Calculated properties

At the DFT (r2SCAN) level, a (011̄2) slab of Pd₁₂PtCu₆ (R3̄, no. 148) shows a surface energy per unit area of 1.8 J/m^2.

At the DFT (r2SCAN) level, a (131) slab of LaCu₄Ag (Cmmm, no. 65) shows a surface energy per unit area of 1.2 J/m^2.

According to r²SCAN+rVV10, a (001) slab of Y₄Ni₃Bi₈ (P4̄2m, no. 111) (non-spin-polarized) has a surface energy per unit area of 0.8 J/m^2.

At the DFT (r2SCAN) level, a (301) slab of Rb₈Na₁₆Sb₇PSe₃₂ (I4̄2m, no. 121) (remark: perhaps lowered by a distortion) shows a surface energy per unit area of 0.3 J/m^2.

According to DFT (r2SCAN), a (211) slab of Sr₄Sb₂Te (I4̄2d, no. 122) (remark: perhaps lowered by a distortion) has a surface energy per unit area of 0.6 J/m^2.

At the DFT (r2SCAN) level, the (111) surface of Zr3Si2 (P4/mbm) shows a surface energy per unit area of 2.1 J/m^2.

According to DFT (r2SCAN), a (100) slab of TiN has a surface energy per unit area of 1.5 J/m^2.

At the DFT-PBEsol level, a (211) slab of Ti₆PtSb (Pm3̄, no. 200) shows a surface energy per unit area of 2.1 J/m^2.